Crystal, Space group, Case, Theory, ΔQ (-1/-2) [amu^½ Å], "max. atomic displacement, -1/-2 [angstrom]"
3C-SiC, F-43m, "Mg on Si's site, net spin 1 μB at charge -1 and 0 μB at charge -2", hybrid DFT (HSE06), 0.79, 0.08